At the DFT (r2SCAN) level, beryllium diphosphide (BeP2) (No. 15) shows a shortest distance between two atoms of 2.118 Å.
According to DFT (LDA), the (110) surface of FLa2NSe (No. 12) (d_slab = 3.8 Å) (remark: doubtful: the cells may differ in a second way, such as a distortion that only some of them made, so their differences needn't come from the stated change) has an electron affinity of 2.21 eV.
At the DFT (r2SCAN) level, AgMg4Pt2 (No. 166) shows a lattice constant a of 4.510 Å and a lattice constant c of 21.45 Å.
According to HSEsol+SOC, LaIrSbO (P4/nmm) has a density of states within about 0.2 eV of the Fermi level of 0.274 states/eV per atom.
According to DFT (PBEsol), the (001) surface of thallium manganese chloride (TlMnCl3) (No. 62) (d_slab = 14.4 Å) has an electron affinity of 3.73 eV.
According to DFT (PBEsol), the (101) surface of B2V3 (No. 127) (d_slab = 7.9 Å) has a density of states within about 0.2 eV of the Fermi level of 0.636 states/eV per atom.
At the r2SCAN+rVV10 level, Mn(V) in Au2Nb2V (No. 139) (on 1 of 5 sublattice sites) shows a substitution energy of 0.64 eV.
According to PET-OMAD-S (machine-learned potential), Ge2PbSe8Sr3 (No. 5) has a bulk modulus of 31 GPa.